Calculated properties

trigonal PuTa2Rh9 (P-3m1, trigonal) was studied in PBEsol+SOC, where its electronic density of states near the Fermi level (within about 0.4 eV) equals 1.110 states/eV per atom, its maximum atom-resolved spin moment equals 3.409 μB and its largest magnitude of the atomic orbital moment μL equals 2.948 μB.
Within HSE12s, In substituting for Al in MnAl (Pm-3m) (1 in 16) is found to have an electronic density of states near the Fermi level (within about 0.4 eV) of 0.290 states/eV per atom, a spin polarisation in the vicinity of the Fermi level of -45.79 %, a net spin magnetisation per cell of 56.76 μB and a maximum atom-resolved spin moment of 3.780 μB.